{"compound": "Zr5Mn4In", "space_group": "P4/mmm", "method": "r2SCAN", "shear modulus μ [GPa]": 48.4, "modulus of elasticity in tension [GPa]": 122, "ν": 0.26, "D_calc [g/cm3]": 6.67, "bulk modulus (K) [GPa]": 84.3, "A^U": 0.68}
{"compound": "Rb3N2F9", "space_group": "P321", "method": "r2SCAN + SOC", "valence-band spin splitting [meV]": 1, "conduction band spin-splitting energy [meV]": 0.00}
{"compound": "SrMgAuGe2", "space_group": "I-4m2, no. 119", "method": "r2SCAN", "magnitude of the Mg quadrupole coupling constant [MHz]": 4.20, "highest Mg NQR frequency [MHz]": 1.26, "principal EFG component Vzz at the Ge site [×10²¹ V/m²]": -10.3, "Ge quadrupolar asymmetry parameter ηQ": 0.18, "magnitude of the Ge quadrupole coupling constant [MHz]": 48.6, "highest Ge NQR frequency [MHz]": 8.08}
{"compound": "Ca6AsP2N", "space_group": "P2_1/c, no. 14", "method": "r2SCAN", "elastic stiffness constant C46 [GPa]": -4.4}
{"compound": "VIr3Ga2", "space_group": "P4/mmm, no. 123", "method": "r2SCAN", "magnetic moment [μB/atom]": 0.00}
{"compound": "NaMn6(P3O10)(P2O7)2", "space_group": "P2_1/m, no. 11", "method": "r2SCAN+U shifted to the HSE06 gap", "n (E ∥ b, λ = 589 nm)": 1.67, "n (λ = 589 nm, E at 39° to c)": 1.68, "refractive index at 589 nm in a direction 21° from the a axis": 1.68}
{"compound": "CsRbCeF6", "space_group": "P-31c, no. 163", "method": "r2SCAN shifted to the HSE06 gap", "index of refraction at 589 nm for light polarized perpendicular to the c-axis": 1.45, "c-axis refractive index at 589 nm": 1.43}
{"compound": "CoNiPt2", "space_group": "Cmmm, no. 65", "method": "r2SCAN", "real part of the dielectric function at 633 nm": -10, "dielectric loss factor ε″ at 633 nm wavelength": 26}
{"compound": "Cs2KYAs2", "space_group": "Ibam, no. 72", "method": "r2SCAN+rVV10", "elastic stiffness constant C11 [GPa]": 31.4, "elastic stiffness constant C12 [GPa]": 11.8, "elastic stiffness constant C13 [GPa]": 6.6, "elastic stiffness constant C22 [GPa]": 33.4, "elastic stiffness constant C23 [GPa]": 13.5, "elastic stiffness constant C33 [GPa]": 45.4}
{"compound": "CaNpF6", "space_group": "Fm-3m, no. 225", "method": "r2SCAN", "calculated Eg^dir [eV]": 2.09, "bandgap calculated with spin–orbit coupling (SOC) [eV]": 1.96}
{"compound": "SrCu3Se3", "space_group": "R-3, no. 148", "method": "r2SCAN", "Fermi-level density of states [per eV per atom]": 0.57}
{"compound": "Sr2Pt4GeAs3", "space_group": "P-4m2, no. 115", "method": "r2SCAN", "principal EFG component Vzz at the Sr site [×10²¹ V/m²]": -0.74, "Sr quadrupolar asymmetry parameter ηQ": 0.81, "magnitude of the Sr quadrupole coupling constant [MHz]": 5.43, "highest Sr NQR frequency [MHz]": 0.855, "principal EFG component Vzz at the Ge site [×10²¹ V/m²]": -8.80, "Ge quadrupolar asymmetry parameter ηQ": 0.00}